Computed values

With DFT (PBEsol), we obtain for Ag1 Hf1 Zn1 in P$\bar{6}$m2, hexagonal an intrinsic resistivity at 300 K of 27.4 μΩ·cm.